Calculated properties

With PBEsol ΔSCF on HSE06 geometries, we obtain for a Si atom (bonded to 4 O at 1.53 to 1.69 Å; 1.5 Å from the defect's centre; 3.0 Å into the amorphous SiO2 from the interface) at an O dangling bond (backed by one Si) (charge -1; 3.6 Å into the amorphous SiO2 from the interface) in a stack of SiO2 on Si(110) (model 2) (remark: atoms' shifts narrowly missed their lab check; one small model of the interface; the frozen core made Si's shifts 12% too large in test molecules; includes this model's interface dipole) a Si 2p binding energy shift with respect to the average in the interior of defect-free silicon of 0.96 eV, a Si 2p ΔBE (initial-state part, ref. mean BE inside the Si without the defect) of -1.14 eV and a screening contribution to the Si 2p binding-energy shift with respect to the average inside the silicon without the defect of 2.10 eV.